Computed values

We ran SOGGA on MoSi2-type Au2Al in I4/mmm (-1% biaxial strain in the (001) plane) and found that its lowest optical phonon at the zone centre (negative if imaginary) is 96.70 cm⁻¹. We ran r²SCAN on rhombohedral perovskite LaCuO3 (-1.5% biaxial strain in the (10-10) plane) and found that its lowest optical phonon at the zone centre (negative if imaginary) is 72.75 cm⁻¹. When NiAgSn8 in No. 21 is calculated with r²SCAN, the lowest optical phonon at the zone centre (negative if imaginary) is 37.36 cm⁻¹. We ran PBEsol on silver metavanadate (AgVO3) in No. 8 and found that its lowest optical phonon at the zone centre (negative if imaginary) is 32.63 cm⁻¹, its mean electronic relative permittivity is 4.434 and its long-wavelength refractive index (mean over directions) is 2.106.